{"compound": "orthorhombic CoFeNi6", "space_group": "#63", "system": "biaxial ε_∥ = +0.5%, (010) plane", "method": "DFT-r2SCAN", "magnetic moment per atom [Bohr magnetons per atom]": 1.2}
{"compound": "MnFeCo2Ni4", "space_group": "Pmm2", "system": "-4.5% biaxial strain in the (001) plane", "method": "WC", "magnetic moment per atom [Bohr magnetons per atom]": 1.4}